{"formula": "Cs2ReF6 (cesium hexafluororhenate(IV))", "sg": "P-3m1", "xc": "r²SCAN+rVV10", "largest site-resolved magnetic moment [μB]": 1.47, "volume magnetization μ0M [T]": 0.00, "E(lowest non-FM order) − E(FM) [meV per magnetic atom]": -1}